Simulation summary

According to PBEsol, tetragonal H1 O2 Pb1 V1 (#123) has a cell volume per atom of 11.3 A^3/atom. According to PBEsol, cubic Pd7 Rh1 (#225) has a lowest zone-centre optic mode frequency (negative when imaginary) of 107.6 cm^-1. According to MS-PBEl, YPt2Al (P63/mmc) has a ΔE<sub>f</sub> of -1.22 eV atom⁻¹. According to LDA, orthorhombic Cu1 In1 Ni1 Pd1 (#47) has a lowest zone-centre optic mode frequency (negative when imaginary) of 111.5 cm^-1. According to HSE06, monoclinic Ag1 Ca1 Mg1 Sr1 (#11) has a calculated E<sub>g</sub> of 0.00 eV. According to r2SCAN, monoclinic Ga5 Ir2 (#15) (-2% strain applied along the [010] axis) has a cell volume per atom of 16.0 A^3/atom. At the PBEsol level, trigonal Fe2 Pt1 (#164) shows a cell length a of 4.174 Å, a lattice constant c of 5.134 Å, a density ρ of 13.15 g/cm³, an average nearest-neighbour interatomic distance of 2.521 Å, a minimum first-shell distance around Fe of 2.513 Å and a maximum distance from Fe to its first-shell neighbors of 3.008 Å. According to PBEsol, tetragonal Cu1 In3 Nd1 (#107) has a total magnetic moment per atom of 0.71 μ_B/atom.